r²SCAN+rVV10 run on monoclinic Cl6Ga2Th (P21/c) finished: field gradient Vzz (Ga) = -0.62 ×10²¹ V/m², field gradient's asymmetry (Ga) = 0.56, quadrupole coupling size (Ga) = 2.56 MHz, highest NQR line (Ga) = 1.35 MHz, field gradient Vzz (Th) = 21.8 ×10²¹ V/m², field gradient's asymmetry (Th) = 0.41
r2SCAN meta-GGA run on tetragonal CuHfY (I4/mmm) finished: field gradient Vzz (Y) = 1.24 ×10²¹ V/m², field gradient's asymmetry (Y) = 0.00, field gradient Vzz (Hf) = -28.8 ×10²¹ V/m², field gradient's asymmetry (Hf) = 0.57, quadrupole coupling size (Hf) = 2346 MHz, highest NQR line (Hf) = 486 MHz
r²SCAN+rVV10 run on orthorhombic Ba2HfSSe3 (Immm) finished: field gradient Vzz (Ba) = -3.19 ×10²¹ V/m², field gradient's asymmetry (Ba) = 0.02, quadrupole coupling size (Ba) = 18.2 MHz, highest NQR line (Ba) = 9.10 MHz, field gradient Vzz (Hf) = -7.91 ×10²¹ V/m², field gradient's asymmetry (Hf) = 0.47
r²SCAN+rVV10 run on trigonal Au2PdSb6 (P-31m) finished: field gradient Vzz (Pd) = -1.85 ×10²¹ V/m², field gradient's asymmetry (Pd) = 0.00, quadrupole coupling size (Pd) = 29.6 MHz, highest NQR line (Pd) = 8.87 MHz, field gradient Vzz (Sb) = 4.61 ×10²¹ V/m², field gradient's asymmetry (Sb) = 0.98
r2SCAN meta-GGA run on trigonal GdK2O8RbV2 (P-3m1) finished: field gradient Vzz (V) = -2.69 ×10²¹ V/m², field gradient's asymmetry (V) = 0.00, quadrupole coupling size (V) = 3.39 MHz, highest NQR line (V) = 0.726 MHz
r2SCAN meta-GGA run on tetragonal AsP2Sn3 (I4/mmm) finished: field gradient Vzz (As) = -0.72 ×10²¹ V/m², field gradient's asymmetry (As) = 0.00, quadrupole coupling size (As) = 5.44 MHz, highest NQR line (As) = 2.72 MHz, field gradient Vzz (P) = 0.12 ×10²¹ V/m², field gradient's asymmetry (P) = 0.00
r2SCAN meta-GGA run on triclinic FGdO3Se (P-1) finished: field gradient Vzz (F) = 3.35 ×10²¹ V/m², field gradient's asymmetry (F) = 0.15
r2SCAN meta-GGA run on tetragonal Au3RhZr2 (P4mm) finished: field gradient Vzz (Rh) = -7.59 ×10²¹ V/m², field gradient's asymmetry (Rh) = 0.00
r2SCAN meta-GGA run on LaCoNiGe2 (I-4m2) finished: field gradient Vzz (La) = -2.68 ×10²¹ V/m², field gradient's asymmetry (La) = 0.00, quadrupole coupling size (La) = 13.3 MHz, highest NQR line (La) = 2.86 MHz, field gradient Vzz (Co) = -2.86 ×10²¹ V/m², field gradient's asymmetry (Co) = 0.00
r²SCAN+rVV10 run on orthorhombic LaPdSr (Cmcm) finished: field gradient Vzz (Sr) = 4.15 ×10²¹ V/m², field gradient's asymmetry (Sr) = 0.81, quadrupole coupling size (Sr) = 30.6 MHz, highest NQR line (Sr) = 4.82 MHz, field gradient Vzz (La) = 8.37 ×10²¹ V/m², field gradient's asymmetry (La) = 0.06
r²SCAN+rVV10 run on monoclinic AgLa4SSe2 (P2/m) finished: field gradient Vzz (Ag) = -6.29 ×10²¹ V/m², field gradient's asymmetry (Ag) = 0.22, field gradient Vzz (S) = -0.65 ×10²¹ V/m², field gradient's asymmetry (S) = 0.97, quadrupole coupling size (S) = 1.10 MHz, highest NQR line (S) = 0.628 MHz
r2SCAN meta-GGA run on monoclinic Al3C3Sc2W4 (C2/c) finished: field gradient Vzz (Sc) = 1.51 ×10²¹ V/m², field gradient's asymmetry (Sc) = 0.92, quadrupole coupling size (Sc) = 8.01 MHz, highest NQR line (Sc) = 1.56 MHz
r2SCAN meta-GGA run on monoclinic C4SiV16 (C2/m) finished: field gradient Vzz (Si) = -1.26 ×10²¹ V/m², field gradient's asymmetry (Si) = 0.25, field gradient Vzz (C) = 1.00 ×10²¹ V/m², field gradient's asymmetry (C) = 0.49
r²SCAN+U run on orthorhombic FeO6Pm3 (Cmc21) finished: field gradient Vzz (Fe) = -4.84 ×10²¹ V/m², field gradient's asymmetry (Fe) = 0.21
r²SCAN+U run on CuAl2Si2O7F2 (Pnma) finished: field gradient Vzz (Cu) = -15.1 ×10²¹ V/m², field gradient's asymmetry (Cu) = 0.08, quadrupole coupling size (Cu) = 80.1 MHz, highest NQR line (Cu) = 40.1 MHz, field gradient Vzz (Al) = 0.67 ×10²¹ V/m², field gradient's asymmetry (Al) = 0.56
r2SCAN meta-GGA run on trigonal CsO3RbSe (P-3m1) finished: field gradient Vzz (O) = 13.4 ×10²¹ V/m², field gradient's asymmetry (O) = 0.07, quadrupole coupling size (O) = 8.32 MHz, highest NQR line (O) = 2.49 MHz
r2SCAN meta-GGA run on monoclinic Cr2S6Tl2U (C2/m) finished: field gradient Vzz (Tl) = -12.1 ×10²¹ V/m², field gradient's asymmetry (Tl) = 0.08, field gradient Vzz (Cr) = -0.73 ×10²¹ V/m², field gradient's asymmetry (Cr) = 0.13, quadrupole coupling size (Cr) = 2.64 MHz, highest NQR line (Cr) = 1.32 MHz
r²SCAN+rVV10 run on monoclinic PuTe6Tl3Y2 (C2/m) finished: field gradient Vzz (Y) = 0.22 ×10²¹ V/m², field gradient's asymmetry (Y) = 0.65
r2SCAN meta-GGA run on BaRuRhP2 (I-4m2) finished: field gradient Vzz (Ba) = -10.2 ×10²¹ V/m², field gradient's asymmetry (Ba) = 0.00, quadrupole coupling size (Ba) = 58.1 MHz, highest NQR line (Ba) = 29.1 MHz, field gradient Vzz (Ru) = 1.41 ×10²¹ V/m², field gradient's asymmetry (Ru) = 0.00
r2SCAN meta-GGA run on monoclinic Ca8Ga2Zn (C2/m) finished: field gradient Vzz (Zn) = 1.77 ×10²¹ V/m², field gradient's asymmetry (Zn) = 0.76, quadrupole coupling size (Zn) = 5.23 MHz, highest NQR line (Zn) = 1.44 MHz, field gradient Vzz (Ga) = -4.30 ×10²¹ V/m², field gradient's asymmetry (Ga) = 0.75
r²SCAN+U run on rhombohedral Fe2Mg2Na2O24S3Se3 (R3) finished: field gradient Vzz (Se) = 4.46 ×10²¹ V/m², field gradient's asymmetry (Se) = 0.75, field gradient Vzz (S) = 1.86 ×10²¹ V/m², field gradient's asymmetry (S) = 0.93, quadrupole coupling size (S) = 3.13 MHz, highest NQR line (S) = 1.77 MHz
r2SCAN meta-GGA run on monoclinic CsKO3Sn (C2/c) finished: field gradient Vzz (Cs) = 10.9 ×10²¹ V/m², field gradient's asymmetry (Cs) = 0.61, quadrupole coupling size (Cs) = 0.904 MHz, highest NQR line (Cs) = 0.186 MHz, field gradient Vzz (K) = 2.26 ×10²¹ V/m², field gradient's asymmetry (K) = 0.62
r²SCAN+rVV10 run on NaCd2ScCl8 (P2/m) finished: field gradient Vzz (Na) = -0.38 ×10²¹ V/m², field gradient's asymmetry (Na) = 0.97, quadrupole coupling size (Na) = 0.956 MHz, highest NQR line (Na) = 0.548 MHz, field gradient Vzz (Cd) = 2.76 ×10²¹ V/m², field gradient's asymmetry (Cd) = 0.79
r²SCAN+rVV10 run on orthorhombic Ba2GaLaS5 (Cmc21) finished: field gradient Vzz (La) = 3.67 ×10²¹ V/m², field gradient's asymmetry (La) = 0.10, quadrupole coupling size (La) = 18.3 MHz, highest NQR line (La) = 3.91 MHz, field gradient Vzz (Ga) = -6.24 ×10²¹ V/m², field gradient's asymmetry (Ga) = 0.12